First-principles data

At the r2SCAN molecular dynamics level, the recoil ejection of SiCl from the surface of H-passivated Si(111) (one H per top-layer Si) after substitution of Cl for H at 5.2 nm⁻² (8.998 eV center-of-mass recoil of SiCl along the outward normal, with its Si atom 2.07 Å below the highest atom and 3 Si-Si bonds to the substrate, cell area 1.15 nm², T = 0 K, one trajectory) shows a mag. moment on the SiCl (atomic spheres, 9.94 fs) of 0.00 μB, a mag. moment on the SiCl (atomic spheres, 20.82 fs) of 0.00 μB, a mag. moment on the SiCl (atomic spheres, 35.24 fs) of 0.00 μB, a mag. moment on the SiCl (atomic spheres, 50.64 fs) of 0.17 μB, a mag. moment on the SiCl (atomic spheres, 72.64 fs) of 0.10 μB and a mag. moment on the SiCl (atomic spheres, 99.04 fs) of 0.16 μB.